Ca3S2Se (P-3m1), (10-10)-plane biaxial strain: -1.2% | PET-MAD-S 1.6 (machine-learned potential) | V/N 23.8 Å³ per atom
potassium azide (KN3) (R-3m) | SCAN+rVV10 | calculated energy gap 4.59 eV
Hf2MoN (Immm) | HSE06 (remark: without LO-TO splitting) | highest phonon wavenumber at q = 0 (without LO–TO splitting) 750 cm-1
AlPt2Zn (P4/mmm) | PBEsol | ab-plane electron-phonon resistivity at room temperature 6.656 uOhm cm | 300 K lattice-scattering resistivity along c 4.039 uOhm cm | electron-phonon coupling parameter 0.300 | electron mean free path (EMFP) at room temperature 26.86 nm
GeInNaO4 (I-4) | PBEsol | single-crystal elastic constant C33 48.42 GPa | single-crystal elastic constant C44 26.12 GPa | Voigt-Reuss-Hill Poisson ratio ν_VRH 0.331 | longitudinal wave velocity of the polycrystalline aggregate 3.964 km s⁻¹ | vt (polycrystal) 1.995 km s⁻¹ | Debye temperature from elastic wave velocities 263.4 K
CdSnAsSb (Cm) | BLYP | electronic density of states near the Fermi level (within about 0.4 eV) 0.110 states/eV per atom
Ba2BrSb (P4/mmm), cell parameters taken from Sr2SbBr | PBEsol (remark: without LO-TO splitting) | highest phonon wavenumber at q = 0 (without LO–TO splitting) 158 cm-1
NRuW (P2/m) | HSE06 | electronic density of states near the Fermi level (within about 0.2 eV) 0.372 states/eV per atom
B2BaMgS6Sr (Cm) | r2SCAN+D3(BJ) (remark: doubtful: it includes the strain energy of another functional's geometry) | E_mix (ref. Ba2MgB2S6 and Sr2MgB2S6, both C2/m) 2.840 meV/atom
Lu2WO6 (I-42m) | r2SCAN | lowest zone-center optical phonon frequency (negative if imaginary) 67.75 cm-1
Ag2KRbSe2 (P4mm) | PBEsol+D3(BJ)-ATM | V/N 24.6 Å³ per atom
titanite-type CaGe2O5 (C2/c) | HSE06+BSE | refractive index at λ = 589 nm from the Bethe–Salpeter equation 1.974
GaInN4Sc2 (Amm2), uniaxial strain ∥ [100]: -1.2% | PET-OMat-S (machine-learned potential) | elastic strain energy 1.034 meV/atom | axial stress under uniaxial loading (tensile positive) -1.984 GPa
ZrPt2S2Se4 (P3m1) | r2SCAN+D3(BJ) | V/N 21.6 Å³ per atom
CdInO4Sc (Imma) | r2SCAN (remark: doubtful) | harmonic average of the effective mass of holes over crystal directions 2.568 m_0
Ga2AlPAs2 (Cm) | r2SCAN | static dielectric constant 11.7